MgSn3Zn2O6 (space group Cm), neutral Sn-site vacancy (site 1 of 3), 24-atom cell, from the pure elements; rVV10; E_form: 4.57 eV
Zr2AgAl2 (space group P4/mbm), neutral Ag-on-Al antisite, 40-atom cell; hybrid DFT (HSE06); density of electronic states g(E) within roughly 0.4 eV on either side of the Fermi level: 0.382 states/eV per atom
TiAlPt10P2 (space group I4/mmm); DFT (r2SCAN); ρ: 16.40 g/cm^3; mean nearest-neighbour (NN) spacing: 2.540 Å; cell length a: 5.559 Å; c lattice constant: 13.68 Å; average distance from Ti to its 12 nearest neighbors: 2.777 Å; average distance from Al to its 12 nearest neighbors: 2.784 Å
In5Ga2P5As2 (space group Cm), substitutional Sn impurity at the Ga site (next to 4 P), 1 in 6; DFT (PBEsol) (remark: doubtful); energy of substitution: 0.78 eV
InGaAl6Sb8 (space group Cm); hybrid DFT (HSE06) (remark: doubtful: it includes the strain energy of another functional's geometry); ΔE_mix vs. P3m1 InAl3Sb4 and P3m1 GaAl3Sb4: -0.347 meV/atom
Ba2Al (space group C2/m); vdW-DF2; density of electronic states g(E) within roughly 0.2 eV on either side of the Fermi level: 1.425 states/eV per atom
SrNi3Al2 (space group P6/mmm), substitutional In impurity at the Al site, 1 in 12; DFT (r2SCAN); cell length a: 5.422 Å; c lattice constant: 3.769 Å; doped-site bond distance d_avg, averaged over the 6 nearest neighbours: 2.550 Å; per-atom volume change ΔV/V0: 1.531 %
LaNb2Al4 (space group I4/mmm); DFT (LDA); density of electronic states g(E) within roughly 0.4 eV on either side of the Fermi level: 0.730 states/eV per atom
(100) VPt4 surface (space group I4/m), 9.2 Å film; r²SCAN+SOC (remark: doubtful: it includes the strain energy of another functional's geometry); γ_surf: 2.49 J m-2
lithium hexafluorotitanate (space group P-31m), neutral Li-site vacancy, 27-atom cell, from the pure elements; DFT (r2SCAN); E_form: 7.75 eV
MgInVO4 (space group Imma), substitutional Cd impurity at the In site, 1 in 4; DFT (r2SCAN); density of electronic states g(E) within roughly 0.4 eV on either side of the Fermi level: 0.184 states/eV per atom; spin polarization around the Fermi energy: 100 %; total spin moment ms of the cell: 6.998 μB; max. atomic spin moment ms: 1.648 μB
(010) ScIn2GaN4 surface (space group C2/m), 4.8 Å film; DFT (r2SCAN); work function Φ: 4.36 eV
Sc4Zn3Si (space group R-3m), (10-10) surface, 4.0 Å film; DFT (PBEsol); γ_surf: 1.52 J m-2
Pt4Se7Te (space group P3m1), substitutional As impurity at the Se site (site 1 of 7), 1 in 21; r²SCAN+D3(BJ); cell length a: 3.781 Å; c lattice constant: 20.45 Å; doped-site bond distance d_avg, averaged over the 3 nearest neighbours: 2.495 Å; per-atom volume change ΔV/V0: -1.099 %
Y6NiIn2 (space group P-62m), substitutional Ta impurity at the Y site (14-fold site), 1 in 18; TM (remark: doubtful: it includes the strain energy of another functional's geometry); energy of substitution: 1.24 eV
Ga2Al3BSb5As (space group Cm); DFT (r2SCAN); ρ: 4.831 g/cm^3; mean nearest-neighbour (NN) spacing: 2.479 Å; cell length a: 21.74 Å; cell parameter along the b axis: 4.191 Å; c lattice constant: 7.314 Å; ∠(a, c) of the conventional cell: 109.3 degrees
(10-10) Zr3CuAl3Si2 surface (space group P-62m), 17.4 Å film; hybrid DFT (HSE06) (remark: doubtful: it includes the strain energy of another functional's geometry); γ_surf: 1.87 J m-2
WSi5C6 (space group Pmm2), neutral C vacancy (site 2 of 4), 48-atom cell, from the pure elements; DFT (PBEsol); E_form: 3.39 eV
half-Heusler TiRhSb; RS-DDH; calculated widest gap in the density of states around EF: 1.159 eV; calculated HOMO-LUMO gap: 1.159 eV
Hf6BGe2 (space group P31m), substitutional W impurity at the Hf site (14-fold site), 1 in 18; DFT (r2SCAN); density of electronic states g(E) within roughly 0.4 eV on either side of the Fermi level: 0.418 states/eV per atom
Ti3WCo2 (space group P4/mmm); MS1; density of electronic states g(E) within roughly 0.4 eV on either side of the Fermi level: 0.897 states/eV per atom
(001) ZrCo4Ge6 surface (space group I-42m), 12.8 Å film; DFT (r2SCAN); γ_surf: 1.26 J m-2
Co5Pt2Ni (space group R3m); AM05; density of electronic states g(E) within roughly 0.4 eV on either side of the Fermi level: 1.218 states/eV per atom; spin polarization around the Fermi energy: -62.47 %; max. atomic spin moment ms: 1.817 μB
Pd3Au4 (space group Immm); r²SCAN+SOC (remark: doubtful: it includes the strain energy of another functional's geometry); formation energy: -0.11 eV per atom
NiSi (space group Pmmn); DFT (LDA); density of electronic states g(E) within roughly 0.4 eV on either side of the Fermi level: 0.268 states/eV per atom
Y4Au5In (space group P4/mmm), neutral Y-on-Au antisite (next to 6 Au and 8 Y), 40-atom cell, from the pure elements; DFT (PBEsol); E_form: 2.63 eV
CuCNS (space group P63mc), substitutional Pd impurity at the Cu site, 1 in 8; TASK (remark: doubtful: the moment doesn't fit the electron count, so bands are partly filled on this k-mesh); total spin moment ms of the cell: 0.502 μB; max. atomic spin moment ms: 0.212 μB
Ag3Cu2Al3 (space group P3m1), (11-20) surface, 7.1 Å film; r²SCAN+D4; density of electronic states g(E) within roughly 0.2 eV on either side of the Fermi level: 0.296 states/eV per atom
Sr2Zn6Ga3, slab cut parallel to the (10-10) plane, about 13 Å thick (on the ordered crystal's own axes); DFT (r2SCAN); work function Φ: 3.27 eV
Sr2ZnPAs (space group P21/m); hybrid DFT (HSE06); calculated smallest direct gap: 1.146 eV
Fe2NiB2 (space group Immm); DFT (PBEsol); atomic volume: 8.4 Å3/atom
(11-20) Fe3Ga2 surface (space group R-3m), 4.0 Å film; HSE12; calculated band-gap energy: 0.00 eV